Simulation summary

Crystal, Symmetry, Theory, Theoretical band gap [eV]
Lu4Se3S, Pm-3m, PBE, 0.0